Crystal & Symmetry & Case & Theory & Remark & Result \\
\hline
low-density amorphous InGaZnO₄ (5.24 g/cm³) & - & O atom (bonded to 1 In, 1 Ga and 1 Zn; 3.27 Å from the defect) at interstitial H (charge +1; as a hydroxyl; nearest metals Ga at 2.4 Å, Zn at 2.7 Å, Zn at 2.9 Å, Zn at 2.9 Å and Ga at 3.1 Å) & LAK on r²SCAN geometries & such values missed their lab check; a learned potential made the glass & ¹⁷O C_Q 4.69 MHz \\
FeI(CO)₂ + I⁺ dissociation channel of the isolated, rearranged FeI₂(CO)₂⁺ ion & - & - & ωB97M-V//ωB97X-D3(BJ) & not checked against measurements; includes a large, rough spin-orbit shift; spin-contaminated & dissociation energy (T = 0 K) 3.73 eV \\
surface reaction Al(CH₃CH(CH₂)CH₃)3(ads) + Ti(CH₃)Cl₃(ads) → Al(CH₃CH(CH₂)CH₃)3Cl(ads) + Ti(CH₃)Cl₂(ads) on Al-terminated γ-TiAl(110) & - & - & RPBE//rev-vdW-DF2 & the saddle is only one stage's, and another may be higher; DFT didn't follow the whole path & activation barrier from reactants adsorbed at infinite separation 0.20 eV \\
amorphous In-Ga oxide (In:Ga = 1:5) & - & Ga atom (bonded to 5 O; to 4 O without the defect; 2.67 Å from the defect) at an O vacancy (charge 0; the missing O was bonded to 3 Ga; nearest metals Ga at 1.4 Å, Ga at 1.5 Å, Ga at 2.3 Å, Ga at 2.7 Å and Ga at 3.4 Å) & LAK on r²SCAN geometries & such values missed their lab check; a learned potential made the glass; includes a lasting rearrangement of the glass & gallium-71 quadrupolar coupling C_Q 20.5 MHz \\
gas-phase dissociative electron attachment e⁻ + AlH2(OEt) → AlH(OEt) + H⁻ & - & - & ωB97M-V//ωB97X-D3(BJ) & not checked against measurements & thermochemical threshold Eth(0 K) 2.89 eV \\
bare Mo(110) & - & surface Mo atom (bonded to 10 Mo, and to Xe of the adsorbate; level with the adsorbate-free surface's top heavy atom) beside reacted XeF2 (split into Xe (on Mo) and 2 × F (on Mo)), coverage 0.89 per nm² & r²SCAN on r²SCAN+rVV10 geometries & other products may be lower & ground-state QTAIM charge of Mo 0.01 e; QTAIM charge of Mo in the presence of the core hole, including the hole's charge -0.41 e \\
monoclinic Ga₂O₃ & - & nitrogen atom occupying an oxygen lattice site, on the O site with 4 Ga neighbours at a mean 2.01 Å, net spin 1 μB at charge 0 and 0 μB at charge -1, in a metastable form at charge 0 & HISS & the host also self-traps holes; such barriers missed their lab check, and real ones can be far lower & nonradiative hole capture barrier in the Marcus approximation, charge state -1 before capture 0.10 eV \\
reaction CpH* → (Cp)* + H* on Si-terminated TiSi(210) (axes b < c < a) & - & - & rev-vdW-DF2 & the saddle is mainly another motion than the bond's breaking & d(C–H) at the transition state for the bond being cleaved 1.13 Å; ν‡ (magnitude of the imaginary frequency, fixed slab) 218 1/cm; Q_ads^TS (Bader, net) -0.36 e; ΔZPE‡ (forward) -0.02 eV \\
amorphous mixed oxide of indium, gallium and zinc in the atomic proportions 5:1:6 & - & O atom (bonded to 2 In and 1 Zn; to 3 In and 1 Zn without the defect; 2.76 Å from the defect) at an O vacancy holding one H (charge -1; as H on metal; the missing O was bonded to 1 In, 1 Ga and 1 Zn; nearest metals In at 1.7 Å, In at 2.0 Å, In at 2.3 Å, Zn at 2.3 Å and Zn at 3.7 Å) & LAK on r²SCAN geometries & such values missed their lab check; a learned potential made the glass; the structure isn't a minimum in HSE06; metals trap two of the electrons, and in HSE06 such forms are almost never as stable as charge +1 & ¹⁷O C_Q 4.16 MHz \\
c-In₂O₃ & - & hydrogen-fluorine pair (Hᵢ–Fᵢ), charge 0, C1 symmetry, local vibrational mode: the highest of 6, mainly a stretch of O-H & HSE06 at r²SCAN's lattice & - & wave number within the harmonic approximation 3543 1/cm \\
cyclic adsorbate cyclo[C(CHCH₂)CHCHCHCH] on a Ru(101̄1) slab & - & - & rev-vdW-DF2 & - & shortest adsorbate-to-substrate C–Ru bond distance 2.12 Å; maximum C-C bond length within the adsorbate 1.48 Å \\
solid Ga(C7H9N)Cl2H (C7H9N has SMILES Cc1cncc(C)c1) & - & molecular crystal, space group P21/c, 4 formula units per primitive cell & PBE0-D4//rev-vdW-DF2 & the same calculation in rev-vdW-DF2 missed its lab check on differences between like compounds & static-lattice sublimation energy 122.4 kJ mol⁻¹; sublimation enthalpy ΔH_sub at 298 K 116.0 kJ mol⁻¹; van der Waals (D4) contribution to the static-lattice sublimation energy 101.4 kJ mol⁻¹ \\
wurtzite AlN with Be on 12.5% of the cation sites and compensating vacancies on 4.17% of the N sites & - & stress-free, one quasi-random Al42Be6N46 cell, single domain & DFT-LDA & the same calculation in r2SCAN+rVV10 missed its lab check & piezoelectric strain constant d33 6.5 pm/V; piezoelectric strain constant d31 -2.7 pm/V; piezoelectric strain constant d15 -3.1 pm/V; d33,f (clamped film, along c) 4.76 pm/V \\
gaseous Si(NMe2)(OMe)3 & - & name: (dimethylamino)trimethoxysilane & binary-encounter-Bethe (BEB) theory on Hartree-Fock orbitals with an ωB97M-V threshold & not checked against measurements & peak electron-impact total ionization cross section (TICS) 22.5 Å²; electron energy at the ionization cross section maximum 83 eV \\
Nb₅Pd₄P₄ & I4/m & r2SCAN structure & r²SCAN+SOC + Boltzmann transport with a constant mean free path & not checked against measurements & three-axis average of the transverse orbital MR at a field-mean free path product of 100 T nm 2.4 %; three-axis average of the transverse orbital MR at a field-mean free path product of 1000 T nm 67 %; orbital Δρ∥/ρ0 averaged over three axes at Bℓ = 100 T·nm 0.94 %; orbital Δρ∥/ρ0 averaged over three axes at Bℓ = 1000 T·nm 21 % \\
parallel bilayer of boron phosphide on MoS2 in AbA Ab stacking & - & sites lettered from the bottom, anions in capitals, strained to a common lattice & HSE06-D3(BJ) on r²SCAN+rVV10 geometries & not checked against measurements & potential step ΔV (upper minus lower vacuum) 87.6 mV \\
amorphous SiO₂ surface with an OH density of 4.1 nm⁻² & - & bis(ethylbenzene)molybdenum adsorbed on a full inhibitor layer of (dimethylamino)trimethylsilane (bound by SiMe3(NMe2) + H* → SiC3H9* + C2H7N; 2.8 per nm²), 1.45 nm² cell & transition-state theory on r²SCAN+rVV10 & not checked against measurements; one patch of a glass that a learned potential made; the slab has a lower form; with estimated vibrations & Arrhenius parameter Ea of molecular desorption at 250 °C 0.61 eV; log10 of the prefactor of molecular desorption in s⁻¹ at 250 °C 18.4; lg(k_des/s⁻¹), molecular desorption, T = 150 °C 11.2; lg(k_des/s⁻¹), molecular desorption, T = 250 °C 12.6 \\
the gas-phase reaction Ag(OMe) → Ag + OMe & - & - & ωB97M(2)//PBE0-D3(BJ) & not checked against measurements & bond strength as the dissociation enthalpy at T = 298 K 173.7 kJ mol⁻¹ \\
polar orthorhombic (Pca21) HfO2 with Mg on 3.12% of the cation sites and compensating vacancies on 1.56% of the O sites & - & (111) film at -3% biaxial strain, one quasi-random Hf31MgO63 cell, single domain, axis 1 the long one and 3 along the polarization as counted from fluorite & DFT-LDA & not checked against measurements & e33 -2.12 C m⁻²; e31 -0.82 C m⁻²; e32 -1.56 C m⁻²; e15 -0.07 C m⁻²; e24 0.76 C m⁻² \\
amorphous mixed oxide of indium, gallium and zinc in the atomic proportions 3:2:1 & - & hydroxyl's H at interstitial H (charge +1) & HSE06 on r²SCAN geometries & such values missed their lab check, which had only other elements; a learned potential made the glass; some sites include a lasting rearrangement of the glass & site-averaged ²H NMR quadrupolar coupling magnitude C_Q (8 sites) 0.242 MHz; min abs(C_Q) for ²H over 8 sites 0.152 MHz; upper end of the range of ²H C_Q magnitudes at 8 sites 0.284 MHz; 1σ spread in the magnitude of C_Q(²H) across 8 sites 0.040 MHz \\
amorphous In-Zn-O with In:Zn = 1:5 & - & O atom (of those within 4 Å) whose 1s level changes most at an O vacancy holding one H (charge +1) & LAK ΔSCF on r²SCAN geometries & not checked against measurements; a learned potential made the glass; some sites include a lasting rearrangement of the glass & dispersion (1 s.d.) of oxygen 1s core-level shifts among 6 sites 0.49 eV \\
gaseous SeO2(OH) & - & name: hydroxodioxoselenium & binary-encounter-Bethe (BEB) theory on Hartree-Fock orbitals with an ωB97M-V threshold & not checked against measurements; its ionization threshold is unsure & total electron-impact ionization cross section at 100 eV 6.94 Å²; total electron-impact ionization cross section at 200 eV 6.01 Å²; total electron-impact ionization cross section at 500 eV 3.77 Å²; total electron-impact ionization cross section at 1000 eV 2.34 Å² \\
isolated neutral Be–Os atom pair & - & lowest electronic state found, relative to the separate atoms & scalar-relativistic ωB97M-V & not checked against measurements; lacks spin-orbit coupling, which matters here & interaction potential at an internuclear distance of 0.7 Å 158.7 eV; interaction potential at an internuclear distance of 0.8 Å 94.61 eV; interaction potential at an internuclear distance of 0.9 Å 57.15 eV; interaction potential at an internuclear distance of 1 Å 35.33 eV; interaction potential at an internuclear distance of 1.1 Å 21.93 eV; interaction potential at an internuclear distance of 1.2 Å 13.64 eV \\
polar orthorhombic (Pca2_1) Hf₀.₅Zr₀.₅O₂, Sn on 6.25% of cation sites, uncompensated O vacancies on 3.12% of O sites & - & stress-free, one quasi-random Hf15Zr15Sn2O62 cell, uniform polarization reversal through the tetragonal structure & r2SCAN meta-GGA & not checked against measurements; the tetragonal structure is distorted & ΔEsw (switching barrier) 61.3 meV per formula unit; E_reversed − E_initial (dopants fixed in place) 57.0 meV per formula unit; ferroelectric polarization Ps along c, half of the total reversal 2P_s 41.6 μC/cm2 \\
amorphous mixed oxide of indium, gallium and zinc in the atomic proportions 4:1:1 & - & In atom (bonded to 5 O; 2.63 Å from the defect) at interstitial H (charge +1; as a hydroxyl; nearest metals Zn at 2.5 Å, In at 2.6 Å, Ga at 2.6 Å, In at 2.7 Å and In at 3.0 Å) & HSE06 on r²SCAN geometries & such values missed their lab check, which had only other elements; a learned potential made the glass & ¹¹⁵In quadrupolar coupling constant C_Q 204 MHz \\
gaseous Ti(NH2)3(NMe2)⁻ & - & doublet, anion of: triamido(dimethylamido)titanium & ωB97X-D3(BJ) & - & Hirshfeld charge of the titanium atom 0.37 e; Hirshfeld charge on each NH2 ligand -0.32 e; NMe₂ fragment Hirshfeld charge -0.40 e; Hirshfeld Nα − Nβ for the Ti atom 0.89; spin population per NH2 ligand (Hirshfeld) 0.03; Hirshfeld spin population of the NMe2 group 0.03 \\
gaseous MoCpCl(CO) & - & name: carbonylchloro(cyclopentadienyl)molybdenum & ωB97X-D3(BJ) & - & Hirshfeld Nα − Nβ for the Cl atom 0.13; unpaired spin population on the carbon monoxide ligand from Hirshfeld analysis 0.15 \\
Ge & - & interstitial tungsten atom, in the growth that favours it most, with chemical potentials relative to the elements of 0 eV for W & r²SCAN with HSE06 band edges & an unsure finite-size correction; a lower state may be missing; not checked against measurements & formation energy (charge +1, Fermi level at VBM) 4.84 eV; formation energy (charge 0, Fermi level at VBM) 5.29 eV; formation energy (charge -1, Fermi level at VBM) 6.37 eV; ΔHf (EF = E_VBM + Eg/2) 5.22 eV \\
CuAl & C2/m & silicon atom occupying an aluminum lattice site, the 4i Al site whose nearest neighbor is Cu at 2.43 Å, cell with β = 125° & PBEsol + defect scattering theory & not checked against measurements & orientationally averaged specific residual resistivity (dilute limit) 1.96 μΩ cm per at.% \\
single Ru adatom on the Cu_0.75Ge_0.25 top layer of Cu(111) & - & - & transition-state theory on r²SCAN+rVV10 & not checked against measurements; functionals disagree on its spin; the added element's arrangement is assumed; the prefactor is assumed, and may be tenfold off & atomic exchange rate per path, adatom with surface atom, at 25 °C 1.6e+06 s⁻¹; atomic exchange rate per path, adatom with surface atom, at 100 °C 2.9e+07 s⁻¹; atomic exchange rate per path, adatom with surface atom, at 250 °C 7.8e+08 s⁻¹; atomic exchange rate per path, adatom with surface atom, at 400 °C 4.8e+09 s⁻¹ \\
O interstitial near the amorphous Al₂O₃/amorphous InGa₃Zn₂O₈ interface & - & 2.9 Å into the amorphous Al2O3 from interface 2, bonded to 2 O at charge +2, bonded to 3 Al at charge -2 & HISS & one site in one model; shallow levels aren't counted & energetically favored charge state with the Fermi level at the top of the valence band of amorphous InGa₃Zn₂O₈ 2 e; defect charge state with the Fermi level at the conduction band edge of amorphous InGa₃Zn₂O₈ -2 e \\
Ir & Fm3̄m & isolated 0.44 nm thick (111) slab, 2 atomic layers, 300 K, current along [1-21] & r2SCAN meta-GGA & not checked against measurements & width-normalised Sharvin conductance GSh/W 11.9 G₀/nm; ballistic electrical conductance divided by cross-section area 2.08 ×10¹⁵ S/m²; area-normalized ballistic conductance relative to bulk 1.04; conductivity normalised by its bulk value at the same constant τ 0.726 \\